Simulation summary

a mean-field microkinetic model on RPBE//rev-vdW-DF2 (worse than guessing on published processes) gives three-reactant thermal ALD of molybdenum on the Mo(321) facet, with a Mo(CO)6 dose, then an O2 dose, then a H2 dose (doses: 10 Pa for 2 s then 100 Pa for 10 s then 100 Pa for 10 s, with 5 s purges) (remark: this model missed its lab check; every site acts as a step edge in the model; the model has no sink for the precursor's carbon, so any that stays limits growth; saturation is unsure, as dense layers rebuild the surface; unlimited, CVD-like growth from an endless supply of gas, with solid Mo4O11 favoured) a net Mo GPC at 200 °C of 150000 atoms/nm².
a mean-field microkinetic model on rev-vdW-DF2 (worse than guessing on published processes) gives the thermal ALD process for Mo$_5$Si$_3$ with MoF$_6$ as the first precursor and Si$_2$H$_6$ as the second reactant on Si-terminated Mo$_5$Si$_3$(110) (doses: 10 Pa for 2 s then 100 Pa for 10 s, with 5 s purges) (remark: this model missed its lab check; some by-products' volatility is assumed; saturation is unsure, as dense layers rebuild the surface; self-limited growth, off the film's composition; the amount may depend on the film's assumed reach) a net Mo GPC at 300 °C of 14 atoms/nm², a net Si GPC at 300 °C of 29 atoms/nm², a net Mo GPC at 400 °C of 10 atoms/nm² and a net Si GPC at 400 °C of 20 atoms/nm².